Compound & Symmetry & Theory & Result \\
\hline
KPbVO4 & Pnma & DFT (PBEsol) & magnetic moment 0.00 μB per atom \\
Cu2 S3 Se1 Sn1 Zn1 & P1, no. 1 & HSE06 hybrid DFT & calculated band gap 1.29 eV \\